Computed values

r²SCAN+D3(BJ) predicts that Zr2SSe2Te [Cm] (-1.5% uniaxial strain along [010], other dimensions held) has a wavenumber of the lowest-lying optical phonon at the Brillouin zone centre (negative if imaginary) of 65.53 cm^-1.